Computed values

Compound; Symmetry; System; Method; Result
CdO; -; (10-10) film, about 12 Å thick, with Ni for the outermost Cd; r2SCAN; ionization potential 5.56 eV
MgZnAsCl; P3m1; 2D form, 1-layer; PBE+D3(BJ); heat of formation -0.62 eV per atom